First-principles data

According to PBEsol, a substitutional germanium impurity at the silicon site (next to 7 Hf, 1 Ni and 1 Si) in monoclinic Hf3NiSi3 (C2/m) (1/18 substitution) has a substitution energy of 0.4 eV.
At the BEEF-vdW level, a substitutional vanadium impurity at the hafnium site (10-fold site) in tetragonal Hf3Te2 (I4/mmm) (1/15 substitution) shows a substitution energy of 0.7 eV.
At the r2SCAN-L level, a substitutional niobium impurity at the zirconium site in trigonal ZrSiC2 (P3m1) (1/9 substitution) (remark: doubtful) shows a substitution energy of 0.7 eV.
According to MACE-MPA-0+D3(BJ) (machine-learned potential), a substitutional bismuth impurity at the tellurium site (site 2 of 2) in orthorhombic ordered CdS0.25Te0.75 (Amm2) (1/12 substitution) has a substitution energy of 1.5 eV.
At the r2SCAN level, a substitutional chlorine impurity at the tellurium site in tetragonal Bi2O2Te (I4/mmm) (1/5 substitution) (remark: doubtful: it includes the strain energy of another functional's geometry) shows a substitution energy of -1.0 eV.
According to PET-OMat-S (machine-learned potential), a substitutional tin impurity at the tellurium site in kesterite Cu2ZnGeTe4 (1/16 substitution) has a substitution energy of 1.2 eV.
At the LDA level, a substitutional bromine impurity at the sulfur site (next to 1 Ge) in orthorhombic Ag2GeS3 (Cmc2_1) (1/24 substitution) (remark: doubtful: it includes the strain energy of another functional's geometry) shows a substitution energy of 0.3 eV.
According to LDA, a substitutional lead impurity at the indium site (site 3 of 3) in orthorhombic In3N2P (Cmc2_1) (1/12 substitution) (remark: doubtful: it includes the strain energy of another functional's geometry) has a substitution energy of 1.5 eV.